crystal	symmetry	case	functional	remark	result
H2 Mn3 O4	#199	-	r²SCAN+U	-	bulk modulus B0 78 GPa
Ti4Co6Rh2In3Ga	R-3m	-	r²SCAN	-	net magnetization 0.00 μB per atom
MgMnScO4	R3m	-	r²SCAN+U	the magnetic order is undecided	max. atomic moment 3.24 μB; saturation magnetization 0.20 T; magnetic energy difference ΔE = E_other − EFM (lowest-energy other order) -66 meV per magnetic atom
Mg1 O2 V1	#166	temperature: 1600	PET-OMat	-	CTE anisotropy Δα (max − min over a, b and c) between 300 K and 1600 K, from MD using a universal MLIP 4.3 10⁻⁶/K
S5 Ta2	#6	-	r²SCAN+rVV10	-	E_form -1.06 eV/atom
Li2CdGe	Fm-3m	-	r²SCAN	-	bulk modulus B0 45 GPa
Cs3Fe3Os4O16	P-43m	-	r²SCAN+U	-	net magnetization per magnetic atom after relaxation of the spin directions 0.43 μB
Cr2 F11 Na1 O1 W2	#5	-	r²SCAN+U	-	bulk modulus B0 48 GPa
Br1 F5	#14	-	diffusion Monte Carlo on cohesion (with LDA's fixed nodes)	-	DMC cohesive energy 1.72 eV/atom
Al2 Ga1 Ir4	#139	-	r²SCAN	-	bulk modulus B0 259 GPa
Mo1 O5 Y2	#12	-	r²SCAN	-	volumetric mass density 5.56 g/cm^3; E_hull (compound itself excluded from the hull) 22 meV atom⁻¹; crystal binding energy relative to isolated atoms 6.76 eV/atom
AuIn2GaO5	C2/m	-	r²SCAN	-	E_form -1.57 eV/atom
In1 O3 Ru1	#13	-	r²SCAN	-	volumetric mass density 7.71 g/cm^3; E_hull (compound itself excluded from the hull) 95 meV atom⁻¹; crystal binding energy relative to isolated atoms 4.81 eV/atom; electronic density of states at the Fermi level N(EF) 0.04 per eV per atom
InSnBSe5	P-1	-	r²SCAN+rVV10	-	volume per atom 26.4 Å3/atom
Mo1 N4 W1	#7	NM calculation	r²SCAN	-	volumetric mass density 9.92 g/cm^3; crystal binding energy relative to isolated atoms 5.61 eV/atom; electronic density of states at the Fermi level N(EF) 0.298 per eV per atom
C2 Mo3 Tc1	#7	-	r²SCAN	-	volumetric mass density 9.29 g/cm^3; E_hull (compound itself excluded from the hull) 43 meV atom⁻¹; crystal binding energy relative to isolated atoms 6.47 eV/atom; electronic density of states at the Fermi level N(EF) 0.64 per eV per atom
(-111)-oriented Br3 Cd1 Cl2 surface	#2	-	r²SCAN+rVV10	-	E_surf 0.25 J/m^2
Ni2 O4 Pt1	#74	-	r²SCAN+U	-	max. atomic moment 1.67 μB; saturation magnetization 0.00 T; magnetic energy difference ΔE = E_other − EFM (lowest-energy other order) -30 meV per magnetic atom
Y2Mn2Te5	P-3	-	r²SCAN+rVV10	-	E_form -1.15 eV/atom
Ti2CrGa5	P4/mmm	(112) surface	r²SCAN	-	E_surf 1.15 J/m^2
Be1 Mg1 Te2	#31	-	r²SCAN+rVV10	-	net magnetization 0.00 μB per atom
BeCN2	Pna21	-	r²SCAN+rVV10	-	E_form -0.54 eV/atom
Nb1 O6 Sr1 W1	#31	-	r²SCAN	-	volumetric mass density 6.48 g/cm^3; E_hull (compound itself excluded from the hull) 37 meV atom⁻¹; crystal binding energy relative to isolated atoms 6.54 eV/atom; electronic density of states at the Fermi level N(EF) 0.16 per eV per atom
Bi2 Lu1 V1	#107	NM calculation	r²SCAN+rVV10	-	volumetric mass density 10.45 g/cm^3; crystal binding energy relative to isolated atoms 4.06 eV/atom; electronic density of states at the Fermi level N(EF) 0.296 per eV per atom